With DFT-PBEsol, we obtain for the (001) surface of LaAgZn2 in Pnma (10.2 Å film) a workfunction of 2.8 eV.
Calculations on Nb2Sn3 (001) in Cmce, No. 64 (slab thickness = 7.1 Å) with DFT-PBEsol yield a calculated energy band gap of 0.0 eV.
With LAK, we obtain for Fe3Pd5 in Cmmm, No. 65 a net magnetic moment μ of 1.4 μB per atom.
Calculations on a substitutional silver impurity at the platinum site in Al2CuPtRu2 in P4/mmm, No. 123 (site fraction 1/4) with DFT-HSE06 yield an energy of substitution of 1.7 eV.
With rMS-RPBEl, we obtain for a substitutional germanium impurity at the silicon site (next to 1 Ni, 1 Si and 7 Zr) in NiSi3Zr3 in C2/m, No. 12 (16.7% Ge-doped) a density of states within about 0.4 eV of the Fermi energy of 0.486 states/eV per atom.
Calculations on Se4TeV in P-1, No. 2 with r2SCAN+D3(BJ) yield a calculated energy band gap of 0.0 eV.
With DFT-HSE06, we obtain for a film with its surfaces parallel to the (100) planes of AsFSrZn (~8 Å thick) an ionization potential (IP) of 4.0 eV.
With HISS, we obtain for CN4Ti5 in I4/mmm, No. 139 a density of states within about 0.4 eV of the Fermi energy of 0.304 states/eV per atom.